Computed values

formula & space group & case & method & result \\
\hline
SrCa3F8 & Pm-3m & (110) surface, ending in Ca2F4 over SrCaF4, from the bulk band edges & DFT-HSE06 & ionization energy 8.94 eV \\
low quartz (SiO2) & - & (N_{O} + C_{O}) complex & DFT-HSE06 & magnetic moment (q = +1) 0 Bohr magnetons; magnetic moment (q = 0) 1 Bohr magnetons \\
2H-MoS2 & #194 & (Se_{S} + F_{S}) complex & DFT-HSE06 & pairing energy (EF at the VBM, positive if bound) 0.01 eV \\
rock-salt SrS & #225 & S_{i}, under the most favorable growth conditions for the defect & r2SCAN+rVV10 with HSE06 band edges & energy of defect formation with the Fermi level at the gap centre 1.64 eV \\